Calculated properties

Cs$_{3}$HSe$_{2}$O$_{8}$ (space group C2/m, #12); r²SCAN; magnetization M 0.00 μB per atom
VRuBe$_{4}$ (space group F$\bar{4}$3m, #216); r²SCAN; volume 9.3 Å³/atom
MgMnF5 (space group P-1); r²SCAN+U; magnetization M 0.00 μB per atom
CaCoRu$_{2}$B$_{2}$ (space group Cmmm, #65); r²SCAN (remark: the magnetic order is undecided); maximum on-site magnetic moment 1.66 μ_B; net magnetization 0.27 T; spin polarization ratio at the Fermi energy (absolute value) 41 %
Ba$_{4}$BiSbO (space group I4mm, #107); HSE06; calculated smallest direct band-gap energy E$_{g}$,dir 1.12 eV
1T-ZrS$_{2}$; r²SCAN; volumetric mass density 3.58 g cm⁻³; formation energy with respect to competing phases -62 meV atom⁻¹; atomization energy per atom 5.66 eV atom⁻¹ [lab value: density 3.82 g/cm³ (hexagonal, 298 K), cohesive energy 5.98 eV per atom (heats of formation)]
CaIn (space group Pm$\bar{3}$m, #221); r²SCAN; modulus of rigidity 20.5 GPa; Young's modulus 52 GPa
stillwellite-type SrBPO$_{5}$; G0W0@r²SCAN; smallest vertical quasi-particle gap at the G₀W₀ level with an r²SCAN reference 8.95 eV; minimum direct gap minus fundamental gap from G0W0 on top of r2SCAN 0.00 eV
Si$_{2}$H$_{2}$S$_{3}$ (space group P$\bar{4}$2$_{1}$c, #114); DD-r²SCANH; calculated band gap 5.31 eV
Ti$_{2}$Pd$_{3}$ (space group Cmcm, #63); the RPA on the bulk modulus (on r²SCAN's orbitals); bulk modulus in the random-phase approximation 173 GPa
Cu$_{3}$PS$_{4}$ (space group I$\bar{4}$2m, #121); HSE06; formation enthalpy -0.40 eV atom⁻¹
FeAl6 (space group Cmcm); r²SCAN; room-temperature resistivity 40.9 micro-ohm cm